First-principles data

gallium(III) nitride, S–Li defect pair (S_N–Li_Ga), charge -1, atom: Li with 3 N at 1.96 to 1.97 Å and 1 S at 2.22 Å, part of the defect by HSE06 ΔSCF on r2SCAN geometries (remark: such values missed their lab check, which had only other elements) -> Li 1s core-level binding energy shift relative to substitutional Li on the Ga site in charge state -2 0.53 eV